TiIrZn (space group P-3m1) by r2SCAN meta-GGA → theoretical band gap E<sub>g</sub> 0.00 eV
Ba2MnB6O12 (space group R-3) by r2SCAN+U → shear modulus 30 GPa, tensile modulus 77 GPa
(10-10) Mg<sub>3</sub>BN<sub>3</sub> surface (space group P6<sub>3</sub>/mmc) by r2SCAN meta-GGA → γ<sub>surf</sub> 1.09 J m-2
(100) AsPO<sub>4</sub> surface (space group Pnma) by r2SCAN+rVV10 → γ<sub>surf</sub> 0.53 J m-2
Sc<sub>4</sub>Ir<sub>3</sub> (space group R-3) by r2SCAN meta-GGA → bulk modulus B 154 GPa
Na4SnO4 (space group P-1) by r2SCAN meta-GGA → ΔH<sub>f</sub> -1.71 eV atom⁻¹
NdFeO<sub>3</sub> (space group Pnma) by r2SCAN+U → density ρ 6.90 g cm⁻³, decomposition energy ΔE<sub>d</sub> (compound minus competing phases) -37 meV atom⁻¹ [experiment: density 7.007 g/cm³ (perovskite, from unit-cell volume)]
Fe<sub>3</sub>O<sub>4</sub> (space group Cmcm) by r2SCAN+U → ΔH<sub>f</sub> -1.56 eV atom⁻¹ [experiment: Fe3O4 (cubic, Fd-3m): formation enthalpy -1118 kJ/mol, or -1.655 eV/atom]